## Cu1 In1 Sn2(110) surface [P4/mmm, #123], 6.8 Å thin film
r²SCAN results
mean distance to the nearest neighbour: 2.854 Å
distance between the film's outermost nuclei: 4.937 Å
shortest distance between two atoms: 2.618 Å

## Cl6 Ir1 K1 Ni1 [P312, #149], neutral point defect Hᵢ, relative to the pure elements, supercell of 27 atoms
optB88-vdW results
remark: doubtful: it includes the strain energy of another functional's geometry
defect formation energy: 0.60 eV

## Te1 Zn1 [P6₄22, #181], point defect Ni_Zn, sublattice concentration 1/12
SevenNet-0+D3(BJ) (machine-learned potential) results
substitution energy: 0.59 eV

## In3 Sb2(10-10) surface [P-3m1, #164], 17.0 Å thin film
r²SCAN results
mean distance to the nearest neighbour: 2.948 Å
distance between the film's outermost nuclei: 15.49 Å
shortest distance between two atoms: 2.814 Å

## Ag1 Cr1 Te2(11-20) surface [R-3m, #166], 3.9 Å thin film
GGA-PBEsol results
spin polarisation near the Fermi level: 100 %
largest spin moment on one atom: 3.097 μB

## CoPt4Cu5 [P-1], (001) surface, 11.3 Å film
EAM (force field) results
surface energy: 2.69 J/m2

## As5 Ga3 In3 P1 [P1, #1]
GGA-PBEsol results
volume: 24.9 Å³/atom

## Ca1 Si1 Sr1 [F-43m, #216], neutral point defect V_Si, relative to the pure elements, supercell of 24 atoms
r²SCAN results
defect formation energy: 2.17 eV